DFT results

Calculations on substitutional Ga on the Al site at the 180° domain wall lying in the (10$\bar{1}$0) plane of wurtzite AlN (IDB* zigzag wall, q = 0, 185 Å² of wall per defect, wall kept planar as it moves) with PBEsol on r²SCAN+rVV10 geometries (remark: not checked against measurements) yield an easier-direction activation barrier for a domain-wall step across the defect of 5.626 eV, an energy barrier for the domain wall to step through the defect in the harder direction of 5.647 eV, an overall migration barrier of the domain wall past the defect in the easier direction of 5.687 eV, a maximum cumulative energy rise as the domain wall passes the defect, harder direction of 5.689 eV and a domain-wall propagation barrier in the absence of the defect, at equal wall area of 5.594 eV.
With r²SCAN+rVV10, we obtain for substitutional B on the Al site at the 180° domain wall lying in the (21$\bar{3}$0) plane of wurtzite AlN (inversion domain boundary (IDB*) stepping via migration of its kinks, kink spacing 2½ cells, +2% biaxial strain normal to the polar axis, q = 0, 82 Å² of wall per defect) (remark: not checked against measurements) an easier-direction activation barrier for a domain-wall step across the defect of 0.620 eV, an energy barrier for the domain wall to step through the defect in the harder direction of 0.624 eV, an overall migration barrier of the domain wall past the defect in the easier direction of 0.980 eV, a maximum cumulative energy rise as the domain wall passes the defect, harder direction of 0.980 eV and a domain-wall propagation barrier in the absence of the defect, at equal wall area of 0.835 eV.
With r²SCAN on r²SCAN+rVV10 geometries, we obtain for Zr in place of Hf at the 180° domain wall on (110) in polar orthorhombic (Pca21) Hf0.5Zr0.5O2 (with the tetragonal pattern reversed and the polar layers in register, cations ordered in planes that alternate along c, charge 0, defect at (0, 0, 0) of the non-polar parent's cell, one defect per 74 Å² of wall, wall moving with oxygen crossing the cation plane) (remark: not checked against measurements; depends on the cell's width) an easier-direction activation barrier for a domain-wall step across the defect of 0.227 eV, an energy barrier for the domain wall to step through the defect in the harder direction of 0.228 eV, an overall migration barrier of the domain wall past the defect in the easier direction of 0.263 eV, a maximum cumulative energy rise as the domain wall passes the defect, harder direction of 0.263 eV and a domain-wall propagation barrier in the absence of the defect, at equal wall area of 0.262 eV.
Calculations on Gd in place of Hf at the 180° domain wall on (010) in polar orthorhombic (Pca21) HfO2 (with the tetragonal pattern reversed and the polar layers in register, which is locally Pbca, charge -1, defect at (0, 0, 0) of the non-polar parent's cell, one defect per 53 Å² of wall, wall moving with oxygen staying in its cation tetrahedron) with r²SCAN+rVV10 (remark: not checked against measurements; uncorrected for its images' field, which can attract the wall) yield an easier-direction activation barrier for a domain-wall step across the defect of 1.979 eV, an energy barrier for the domain wall to step through the defect in the harder direction of 2.036 eV, an overall migration barrier of the domain wall past the defect in the easier direction of 2.323 eV and a maximum cumulative energy rise as the domain wall passes the defect, harder direction of 2.370 eV.
With PBEsol on r²SCAN+rVV10 geometries, we obtain for Mg in place of Zn paired with a vacancy of O at the 180° domain wall on (21-30) in wurtzite ZnO (an IDB* with a kink every 2½ cells, whose step moves those kinks, charge 0, defect at (0.333, 0.667, 0) and (0.333, 0.667, -0.5) of the non-polar parent's cell, one defect per 89 Å² of wall) (remark: not checked against measurements) an easier-direction activation barrier for a domain-wall step across the defect of 0.148 eV, an energy barrier for the domain wall to step through the defect in the harder direction of 0.409 eV, an overall migration barrier of the domain wall past the defect in the easier direction of 0.576 eV, a maximum cumulative energy rise as the domain wall passes the defect, harder direction of 1.011 eV and a domain-wall propagation barrier in the absence of the defect, at equal wall area of 0.482 eV.
With LDA on r²SCAN+rVV10 geometries, we obtain for Ge in place of Al at the 180° domain wall on (10-10) in wurtzite AlN (the zigzag inversion boundary IDB*, charge +1, one defect per 185 Å² of wall, wall moving held flat) (remark: not checked against measurements; uncorrected for its images' field, which can attract the wall) an easier-direction activation barrier for a domain-wall step across the defect of 5.800 eV, an energy barrier for the domain wall to step through the defect in the harder direction of 5.932 eV, an overall migration barrier of the domain wall past the defect in the easier direction of 5.915 eV and a maximum cumulative energy rise as the domain wall passes the defect, harder direction of 5.932 eV.
Calculations on Hf dopant on the Ti sublattice at the (100)-plane 180° domain wall in tetragonal PbTiO$_3$ (film lattice parameters a and b pinned to SrTiO$_3$, defect charge 0, on site (0.5, 0.5, 0.5) of the non-polar prototype cell, one defect in every 65 Å² of wall plane, wall held planar throughout its motion) with r²SCAN+rVV10 (remark: not checked against measurements) yield an easier-direction activation barrier for a domain-wall step across the defect of 0.209 eV, an energy barrier for the domain wall to step through the defect in the harder direction of 0.209 eV, an overall migration barrier of the domain wall past the defect in the easier direction of 0.398 eV, a maximum cumulative energy rise as the domain wall passes the defect, harder direction of 0.398 eV and a domain-wall propagation barrier in the absence of the defect, at equal wall area of 0.317 eV.
Calculations on Zr dopant on the Hf site at the 180° (100) domain wall in orthorhombic Pca2_1 HfO$_2$ (tetragonal motif maintained across the boundary, polar layers not offset, defect with charge 0 at (0.5, 0, 0.5) in the paraelectric parent cell, 51 Å² of boundary per defect, boundary motion via O ions shifting inside their own cation tetrahedra) with r²SCAN on r²SCAN+rVV10 geometries (remark: not checked against measurements; the fixed cell favours places midway through a step; depends on the cell's width) yield an easier-direction activation barrier for a domain-wall step across the defect of 0.300 eV, an energy barrier for the domain wall to step through the defect in the harder direction of 0.301 eV, an overall migration barrier of the domain wall past the defect in the easier direction of 0.325 eV and a maximum cumulative energy rise as the domain wall passes the defect, harder direction of 0.325 eV.
With r²SCAN on r²SCAN+rVV10 geometries, we obtain for substitutional Ca on the Al site at the 180° domain wall lying in the (11$\bar{2}$0) plane of wurtzite AlN (armchair inversion domain boundary, defect charge state -1, one defect per 107 Å² of wall area, wall kept planar as it moves) (remark: not checked against measurements; uncorrected for its images' field, which can attract the wall) an easier-direction activation barrier for a domain-wall step across the defect of 1.865 eV, an energy barrier for the domain wall to step through the defect in the harder direction of 1.865 eV, an overall migration barrier of the domain wall past the defect in the easier direction of 2.217 eV and a maximum cumulative energy rise as the domain wall passes the defect, harder direction of 2.217 eV.
Calculations on a proton bound to O at the 180° domain wall on (11-20) in R3c LiNbO3 (the Y wall, charge +1, defect at (0.875, 0.25, 0.625) of the non-polar parent's rhombohedral cell, one defect per 82 Å² of wall) with PBEsol on r²SCAN+rVV10 geometries (remark: not checked against measurements; uncorrected for its images' field, which can attract the wall) yield an easier-direction activation barrier for a domain-wall step across the defect of 0.018 eV, an energy barrier for the domain wall to step through the defect in the harder direction of 0.095 eV, an overall migration barrier of the domain wall past the defect in the easier direction of 0.580 eV and a maximum cumulative energy rise as the domain wall passes the defect, harder direction of 0.611 eV.
Calculations on a vacancy of O at the 180° domain wall on (010) in polar orthorhombic (Pca21) HfO2 (with the tetragonal pattern reversed and the polar layers in register, which is locally Pbca, charge 0, defect at (0.25, 0.25, 0.25) of the non-polar parent's cell, 4-fold O site, one defect per 53 Å² of wall, wall moving with oxygen staying in its cation tetrahedron) with PBEsol on r²SCAN+rVV10 geometries (remark: not checked against measurements) yield an easier-direction activation barrier for a domain-wall step across the defect of 1.939 eV, an energy barrier for the domain wall to step through the defect in the harder direction of 1.949 eV, an overall migration barrier of the domain wall past the defect in the easier direction of 1.966 eV, a maximum cumulative energy rise as the domain wall passes the defect, harder direction of 1.971 eV and a domain-wall propagation barrier in the absence of the defect, at equal wall area of 1.937 eV.
With HSE06 on r²SCAN+rVV10 geometries, we obtain for fluorine on the oxygen sublattice at the 180-degree (11$\bar{2}$0) domain wall in R3c-phase LiNbO$_3$ (Y-type domain wall, defect charge +1, position (0.625, 0.875, 0.25) referred to the paraelectric parent's rhombohedral cell, one defect per 82 Å² in the wall plane) (remark: not checked against measurements; uncorrected for its images' field, which can attract the wall) an easier-direction activation barrier for a domain-wall step across the defect of 0.097 eV, an energy barrier for the domain wall to step through the defect in the harder direction of 0.220 eV, an overall migration barrier of the domain wall past the defect in the easier direction of 0.426 eV and a maximum cumulative energy rise as the domain wall passes the defect, harder direction of 0.446 eV.
Calculations on Hf in place of Al at the 180° domain wall on (21-30) in wurtzite AlN (an IDB* with a kink every 2½ cells, whose step moves those kinks, charge +1, one defect per 82 Å² of wall) with r²SCAN+rVV10 (remark: not checked against measurements; uncorrected for its images' field, which can attract the wall) yield an easier-direction activation barrier for a domain-wall step across the defect of 0.751 eV, an energy barrier for the domain wall to step through the defect in the harder direction of 0.760 eV, an overall migration barrier of the domain wall past the defect in the easier direction of 1.081 eV and a maximum cumulative energy rise as the domain wall passes the defect, harder direction of 1.087 eV.
Calculations on Ti dopant on the Zr site at the 180° (010) domain wall in orthorhombic Pca2_1 ZrO$_2$ (tetragonal motif maintained across the boundary, polar layers not offset, defect with charge 0 at (0, 0, 0) in the paraelectric parent cell, 54 Å² of boundary per defect, boundary motion via O ions shifting inside their own cation tetrahedra) with r²SCAN+rVV10 (remark: not checked against measurements) yield an easier-direction activation barrier for a domain-wall step across the defect of 0.033 eV, an energy barrier for the domain wall to step through the defect in the harder direction of 0.093 eV, an overall migration barrier of the domain wall past the defect in the easier direction of 0.260 eV, a maximum cumulative energy rise as the domain wall passes the defect, harder direction of 0.261 eV and a domain-wall propagation barrier in the absence of the defect, at equal wall area of 0.096 eV.
Calculations on paired Ca_Hf and V_O at the 180° DW on (010) in o-Hf$_{0.5}$Zr$_{0.5}$O$_2$ (Pca2_1) (Pbca-type DW (tetragonal-mode reversal, no polar-layer shift), alternating (001) cation planes, charge state 0, complex at (0, 0, 0) and (0.25, -0.25, 0.25) of the nonpolar parent, 3-coordinate O site, 53 Å² of DW per complex, DW migration with O crossing the cation plane) with HSE06 on r²SCAN+rVV10 geometries (remark: not checked against measurements) yield an easier-direction activation barrier for a domain-wall step across the defect of 0.947 eV, an energy barrier for the domain wall to step through the defect in the harder direction of 1.045 eV, an overall migration barrier of the domain wall past the defect in the easier direction of 0.960 eV, a maximum cumulative energy rise as the domain wall passes the defect, harder direction of 1.045 eV and a domain-wall propagation barrier in the absence of the defect, at equal wall area of 0.849 eV.
With LDA on r²SCAN+rVV10 geometries, we obtain for Fe in place of Ti paired with a vacancy of O at the 180° domain wall on (100) in tetragonal BaTiO3 (with a and b clamped to SrTiO3, charge +1, defect at (0.5, 0.5, 0.5) and (0.5, 0.5, 0) of the non-polar parent's cell, one defect per 65 Å² of wall, wall moving held flat) (remark: not checked against measurements; the defect partly reverses its neighbours; uncorrected for its images' field, which can attract the wall; may not be converged with the cell's length) an easier-direction activation barrier for a domain-wall step across the defect of 0.167 eV, an energy barrier for the domain wall to step through the defect in the harder direction of 0.169 eV, an overall migration barrier of the domain wall past the defect in the easier direction of 0.380 eV and a maximum cumulative energy rise as the domain wall passes the defect, harder direction of 0.406 eV.